Computed values

A C atom (bonded to 4 Si at 1.86 to 1.91 Å; 2.2 Å from the defect's centre; 3.8 Å into the 4H-SiC from the interface at the Si face (0001) of 4H-SiC) at interstitial H (charge -1; 2.5 Å into the 4H-SiC from the interface at the Si face (0001) of 4H-SiC) in a stack of SiO2 on the polar faces of 4H-SiC was studied in r2SCAN ΔSCF on HSE06 geometries (remark: atoms' shifts narrowly missed their lab check; one small model of the interface), where its ΔBE(C 1s) vs. the interior average of defect-free 4H-SiC equals -0.64 eV.
the gas-phase dissociative ionization e⁻ + Hf(EtCp)(NMe2)2 → Hf(NMe2)2⁺ + EtCp + 2 e⁻ was studied in B2GP-PLYP-D3(BJ)//ωB97X-D3(BJ) (remark: not checked against measurements), where its 0 K thermochemical limit for the reaction equals 10.05 eV.
Within HSE06 ΔSCF on r2SCAN geometries, a Ga atom (neighbours O at 1.83, 1.83 and 1.86 Å; H at 1.67 Å; nearest metal In at 3.03 Å; 1.67 Å from the defect) at an O vacancy holding two H (charge +2; as one H on metal and a hydroxyl; the missing O was bonded to 2 In, 1 Ga and 1 Zn; nearest metals Ga at 1.7 Å, Zn at 2.0 Å, In at 2.6 Å, In at 2.9 Å and Ga at 3.1 Å) in amorphous InGaZnO4 of low density (5.53 g/cm³) (remark: not checked against measurements; a learned potential made the glass; without the cell's charged background, about 0.2 eV higher per unit of positive charge) is found to have a Ga 2p core-level shift (CLS) from the mean Ga binding energy in the pristine film of 0.60 eV.
Rh(CH2CHCH)(CO)2* dissociation into Rh(CO)2* and CH2CHCH* on Rh(111) was studied in RPBE//rev-vdW-DF2 (remark: this method puts whole depositions too far uphill), where its energy of reaction with all species adsorbed separately equals 0.15 eV.
Within transition-state theory on HSE06-D3(BJ)//r2SCAN+rVV10, the reaction Si2H6(g) + H* → SiH3* + SiH4(g) (exchange with a surface group; the molecule's Si atom bonds to the surface group's H atom, and the rest of the molecule stays on the surface) at a surface P atom on H-capped (2×2) InP(001) (one H on each dimer, 1.39 nm² cell) (remark: not checked against measurements) is found to have a log10 of the reaction rate per free site (s⁻¹) from the gas phase at 1 Torr and 400 °C of -6.9, a log10 of the reaction rate per free site (s⁻¹) from the gas phase at 1 Torr and 550 °C of -5.2, a log10 of the reaction rate per free site (s⁻¹) from the gas phase at 1 Torr and 700 °C of -3.9, a log10 of the rate constant (s⁻¹) for reaction from the adsorbed state at 400 °C of -1.4, a log10 of the rate constant (s⁻¹) for reaction from the adsorbed state at 550 °C of 1.1 and a log10 of the rate constant (s⁻¹) for reaction from the adsorbed state at 700 °C of 2.8.
Within CCSD(T)//ωB97X-D3(BJ), gaseous GeMe2(NH2) (name: amidodimethylgermanium) (remark: not checked against measurements) is found to have an ionisation energy (vertical) of 6.99 eV, an adiabatic ionisation potential (AIP) of 5.95 eV, an E(neutral) − E(anion) with both at the neutral equilibrium geometry of 0.59 eV, an adiabatic electron affinity (EA_a) of 1.28 eV and a negative-ion vertical detachment energy of 2.02 eV.
Within r2SCAN+rVV10, a surface Si atom (bonded to 2 Si and 2 Ti, and to O of the adsorbate; 0.1 Å below the adsorbate-free surface's top heavy atom) beside reacted O2 (split into 2 × O (on Si and Ti)) on bare C54-phase TiSi2(001) (coverage 0.64 per nm²) (remark: the thin slab distorts; the surface is metastable, as it has a lower form; other products may be lower) is found to have a shortest Si–Si bond length of 2.40 Å, a maximum Si–Si bond length of 2.45 Å, a distance from Si to its nearest bonded Ti neighbour of 2.58 Å, a longest Si–Ti bond length of 2.62 Å and a substrate–adsorbate bond distance d(Si–O) of 1.74 Å.
Within ωB97X-D3(BJ), gaseous Mo(CO)4(PF3)⁺ (doublet, cation of: tetracarbonyl(trifluorophosphine)molybdenum) is found to have a shortest centre–ligand Mo–C bond distance of 2.010 Å, a longest Mo–C distance from the central atom to a ligand of 2.124 Å, an internuclear separation R(Mo–P) of 2.406 Å, a minimum C-Mo-C angle of 85 degrees, a widest C–Mo–C angle of 179 degrees and a θ_min(C–Mo–P) of 85 degrees.
An ordered monolayer of the silanetriol C18H40O3Si (O-H* + R-Si(OH)3 → O-Si(OH)2R* + H2O, R = octadecyl) on surface-hydroxylated alpha-Al2O3(0001) with bridged OH groups at an areal density of 15.3 nm⁻² (5.11 molecules per nm², 1 per cell) was studied in optB88-vdW on rev-vdW-DF2 geometries (remark: this kind of calculation missed its lab check; such changes were mostly too negative; the silanes aren't cross-linked), where its vacuum level shift ΔE_vac on coating, excluding band bending equals 0.96 eV.
Within r2SCAN + a Boltzmann size-effect model, RhTe (P63/mmc) ((10-11) top surface, current in that plane and perpendicular to [-12-10], single crystal with fully diffuse surfaces) (remark: not checked against measurements; its bulk resistivity comes from a calculation that missed its lab check) is found to have an electrical resistivity at T = 295 K for a square cross-section interconnect line with 5 nm width of 39.1 uOhm cm, an electrical resistivity at T = 295 K for a square cross-section interconnect line with 10 nm width of 30.3 uOhm cm and an electrical resistivity at T = 295 K for a square cross-section interconnect line with 20 nm width of 26.1 uOhm cm.
a near-interface Si dangling bond with three O neighbours in SiO2/Si(001) (model 3) (3.6 Å into the amorphous SiO2 from interface 2, total charge 0, reaction: Si• + H2O → Si-OH + H) was studied in r2SCAN + transition-state theory with a kT/h prefactor (remark: one path at one site in one model; the released atom ends up bonded, not free; not checked against measurements), where its log10 of the ZPE-corrected forward rate constant in s⁻¹ at 125 °C equals 3.5 and its log10 of the ZPE-corrected forward rate constant in s⁻¹ at 400 °C equals 7.6.
gaseous VO(OiPr) (name: isopropoxooxovanadium) was studied in r2SCAN-D4//ωB97X-D3(BJ) (remark: not checked against measurements), where its ionisation energy (vertical) equals 7.82 eV, its adiabatic ionisation potential (AIP) equals 7.11 eV, its E(neutral) − E(anion) with both at the neutral equilibrium geometry equals 1.32 eV, its adiabatic electron affinity (EA_a) equals 1.52 eV and its negative-ion vertical detachment energy equals 1.48 eV.
Within HISS, the hydrogen interstitial adjacent to substitutional palladium in diamond cubic Si (Fd-3m) (net spin 0 μB at charge +1 and 1 μB at charge 0) (remark: such values missed their lab check) is found to have a relaxation energy in charge state +1, from the equilibrium geometry of charge state 0 of 0.13 eV, a mean number of phonons emitted (Huang–Rhys factor) on relaxing in charge state +1 from the charge 0 geometry of 6.7, an effective mode energy in charge state +1, one-dimensional +1/0 configuration coordinate of 20 meV, a relaxation energy in charge state 0, from the equilibrium geometry of charge state +1 of 0.12 eV, a mean number of phonons emitted (Huang–Rhys factor) on relaxing in charge state 0 from the charge +1 geometry of 6.3 and an effective mode energy in charge state 0, one-dimensional +1/0 configuration coordinate of 19 meV.
a 5-layer stack of WSe2 in AbA CaC AbA BaB AbA stacking (sites lettered from the bottom, anions in capitals) was studied in rev-vdW-DF2 (remark: not checked against measurements), where its a (fixed at the monolayer value) equals 3.299 Å, its layer-layer binding energy per vdW interface equals 22.79 meV Å⁻², its potential step (top vacuum minus bottom vacuum) equals 0.0 mV and its out-of-plane dipole moment per unit area P_2D (positive upward) equals 0.000 pC/m.
GaN (wurtzite), Y content 50% of cation sites (stress-free, one quasi-random Ga24Y24N48 cell, single domain) was studied in LDA (remark: not checked against measurements), where its stress-form piezoelectric constant (e33) equals 2.69 C/m2, its stress-form piezoelectric constant (e31) equals -0.71 C/m2, its stress-form piezoelectric constant (e15) equals -0.23 C/m2 and its clamped-film piezoelectric coefficient e31,f equals -2.65 C/m2.
The reaction [C2H5O]* + Mo(cht)(CO)3 → [C2H5O]Mo(cht)(CO)2* + CO (Mo(cht)(CO)3 = tricarbonyl(cycloheptatriene)molybdenum) at a full inhibitor layer of ethanol (bound by EtOH → C2H5O* + ½ H2; 5.9 per nm²), less one molecule per cell, on bare Mo(110) (1.54 nm² cell, gas at 10 Pa) was studied in transition-state theory on r2SCAN+rVV10 (remark: not checked against measurements; from a constrained structure, not a true saddle; the reference layer relaxed to a lower form; the separated products may be too high; the top may be a constrained point on the way into the layer; with estimated vibrations), where its log10(net TOF / s⁻¹) at 150 °C, without competing reactions equals -11.7, its log10(net TOF / s⁻¹) at 250 °C, without competing reactions equals -10.2 and its log10(net TOF / s⁻¹) at 350 °C, without competing reactions equals -9.2.
Within LAK on r2SCAN geometries, an In atom (bonded to 5 O; 3.81 Å from the defect) at an O vacancy holding one H (charge +1; as H on metal; the missing O was bonded to 3 In and 1 Ga; nearest metals Ga at 2.0 Å, In at 2.3 Å, In at 2.4 Å, In at 2.5 Å and In at 2.9 Å) in non-crystalline In–Ga–Zn oxide with [In]:[Ga]:[Zn] = 3:1:1 (remark: such values missed their lab check, which had only other elements; a learned potential made the glass) is found to have a ¹¹⁵In NMR quadrupolar coupling parameter C_Q of 166 MHz.
Within r2SCAN+rVV10//rev-vdW-DF2, scission of CH2CHCH2NC* into CH2CHCHNC* and H* on the (100) face of the δ phase of Ni2Si terminated by Ni (axes b < a < c) (remark: not checked against measurements) is found to have an energy of reaction with all species adsorbed separately of 0.35 eV.
V_Si near the fully strained Si0.5Ge0.5/Si(001) heterointerface (3.4 Å into the Si from interface 1, at a site bonded to 4 Si) was studied in HISS (remark: one site in one model; the same calculation in HSE06 missed its lab check), where its U_eff (q = +1) equals 0.30 eV.
Within PBEsol, the tantalum interstitial in diamond-cubic Ge (in the lowest form on its migration path) (remark: the same calculation in r2SCAN missed its lab check) is found to have a defect relaxation volume in charge state +2 at EF = E_VBM of 17.9 Å³ and a charge-state +2 relaxation volume, Fermi level pinned to the conduction band edge of 32.0 Å³.
The reaction Ru(PhEt)(Et-chd·H)* + H2 → RuH(PhEt)* + Et-chd·H2 on amorphous SiO2 with 4.1 OH per nm², carrying the product of O-H* + Ru(PhEt)(Et-chd) → O-Ru(PhEt)(Et-chd·H)* (1.45 nm² cell) was studied in ωB97M-V//r2SCAN+rVV10 (remark: not checked against measurements; one patch of a glass that a learned potential made; the precursor's own reaction is doubtful; the slab has a lower form), where its reaction energy before product desorption, relative to the separated reactants equals -0.66 eV, its reaction energy including product desorption, relative to the separated reactants equals 0.16 eV and its desorption energy E_des of the gas-phase product equals 0.82 eV.
Within PW6B95-D3(BJ)//ωB97X-D3(BJ), the gas-phase encounter complex of CH3CH2SH and Si(O)(OSiH3)3 leading to CH2CH2SH and Si(OH)(OSiH3)3 (doublet; second reactant: a molecular model of a non-bridging oxygen, which is an Si-O radical; surface modeled: silica) (remark: not checked against measurements) is found to have a relative enthalpy at 298 K (vs. separated reactants) of -73.7 kJ/mol.
Within rev-vdW-DF2 on r2SCAN+rVV10 geometries, the reaction Si-H + NH3 → Si-NH2 + H2 of one molecule with one Si-H bond in non-crystalline SiC hydrogenated to 42 at.% H (cell formula Si40C44H60) (at one 1.5 Å bond picked for a low transition state, with the attacked Si bonded to 1 H and 3 C, and the leaving H to 1 Si) (remark: barely checked against measurements; the glass is a bond-switching model; other bonds change too; probably about 0.2 eV too low, to judge by coupled cluster on molecules) is found to have a TS energy (relative to the isolated molecule and bare glass) of 1.54 eV and a barrier height from the molecule's lowest-energy configuration adjacent to the bond of 1.74 eV.
Within scalar-relativistic CCSD(T), a two-atom system of uncharged Cl and Hf in free space (lowest electronic state found, head-on collision, by centre-of-mass energy) (remark: not checked against measurements) is found to have a r_min at 300 eV of 0.819 Å and a r_min at 1000 eV of 0.583 Å.
A Zn atom (bonded to 4 O; 2.36 Å from the defect) at interstitial H (charge +1; as a hydroxyl; nearest metals Zn at 2.4 Å, Ga at 2.4 Å, Ga at 2.5 Å, Ga at 2.5 Å and Zn at 2.6 Å) in non-crystalline In–Ga–Zn oxide with [In]:[Ga]:[Zn] = 1:3:6 was studied in HSE06 on r2SCAN geometries (remark: such values missed their lab check; a learned potential made the glass; includes a lasting rearrangement of the glass), where its zinc-67 quadrupolar coupling C_Q equals 18.8 MHz.
An O atom (bonded to 4 In at 2.10 to 2.41 Å) in non-crystalline In–Ga–Zn oxide with [In]:[Ga]:[Zn] = 2:1:1 (defect-free, quenched sample 5) was studied in r2SCAN with semicore states (remark: such values missed their lab check; a learned potential made the glass), where its ¹⁷O C_Q equals 1.76 MHz.
Within RPBE, the hop of a host Si atom into an adjacent Si vacancy in LuSi (Cmcm) (4.13 Å jump with fractional vector -1, 0, 0) (remark: not checked against measurements) is found to have a migration barrier of 3.88 eV.
Within CCSD(T)//ωB97X-D3(BJ), the gas-phase ion-pair formation e⁻ + LaCl2(OMe) → LaCl2⁺ + OCH3⁻ + e⁻ (remark: not checked against measurements) is found to have a 0 K thermochemical limit for the reaction of 9.47 eV.
the gas-phase reaction Zr(NEt2)(OMe)3 → ZrH(OMe)3 + EtN=CHMe was studied in CCSD(T)//PBE0-D3(BJ) (remark: not checked against measurements; the saddle lies below the separated products), where its single-step barrier height in enthalpy at 298 K equals 155.4 kJ/mol.
solid Si4O4Cl8 (SMILES Cl[Si]1(Cl)O[Si](Cl)(Cl)O[Si](Cl)(Cl)O[Si](Cl)(Cl)O1) (molecular crystal, space group P-1, 1 formula unit per primitive cell) was studied in PBE0-D4//rev-vdW-DF2 (remark: the same calculation in rev-vdW-DF2 missed its lab check on differences between like compounds), where its E_sub (no ZPE or thermal corrections) equals 125.1 kJ/mol, its enthalpy of sublimation at 298 K equals 120.4 kJ/mol and its dispersion component (D4) of the static energy of sublimation equals 144.2 kJ/mol.
Within ωB97M-V//r2SCAN+rVV10, ZnEt2 adsorbed on hydroxylated wurtzite ZnO(0001), with 5.6 bridging OH per nm² (coverage 0.92 per nm², intact) (remark: not checked against measurements; the slab has an unscreened polarization field; at best metastable, as a reacted form is lower in r2SCAN+rVV10; a bond of the surface opens) is found to have an adsorbate binding energy Eb (more negative = stronger binding) of -1.42 eV.
Within r2SCAN+rVV10, Mo on Se's site in free-standing monolayer 2H-MoSe2 is found to have a thermodynamically stable charge state with the Fermi level at mid-gap of 0.00 e.